Calculated properties

formula, symmetry, method, specific heat at constant volume at 298 K [J/(g K)]
KMnBr3, Pnma, r²SCAN+U+rVV10, 0.364
BaCo₂Si₂O₇, C2/c, r²SCAN+U, 0.499
K₂LiBO₃, C2, r²SCAN, 0.872
Li₂B₆O₉F₂, Cc, r²SCAN, 0.987
CaCuSF, P4/nmm, r²SCAN, 0.588
LiOH·H2O, C2/m, r²SCAN+rVV10, 1.75
BaCuSF (barium copper sulfide fluoride), P4/nmm, r²SCAN, 0.373
CdIn₄I₆, P4/mnc, r²SCAN+rVV10, 0.204
Cs₂LiNd(BO₃)₂, Pbcm, r²SCAN, 0.395
MgTi₂O₅ (magnesium dititanate), Cmcm, r²SCAN, 0.726
BaCuAsS4, I-4, r²SCAN+rVV10, 0.395
YVF7, P21/c, r²SCAN+U, 0.678
Ba₂ScO₃F, I4mm, r²SCAN, 0.390
K2NaGaP2, Ibam, r²SCAN+rVV10, 0.603
RbPO₂F₂ (rubidium difluorophosphate), Pnma, r²SCAN, 0.588
Gd2SiO4Te, Pbcm, r²SCAN, 0.287
Cs₄HF₃, Pm3̄m, r²SCAN+rVV10, 0.309
LiCu2BP2O8(OH)2, C2/c, r²SCAN, 0.730
CsBiF6, R-3, r²SCAN, 0.380
Zn₂SnGeN₄, Pmn2₁, r²SCAN, 0.386
petalite (LiAlSi₄O₁₀), -, r²SCAN, 0.795
Cs₂GeCl₆ (caesium hexachlorogermanate), Fm3̄m, r²SCAN+rVV10, 0.385
wurtzite AlSb, P63mc, r²SCAN+rVV10, 0.305
Rb₃GaO₃, C2/m, r²SCAN, 0.410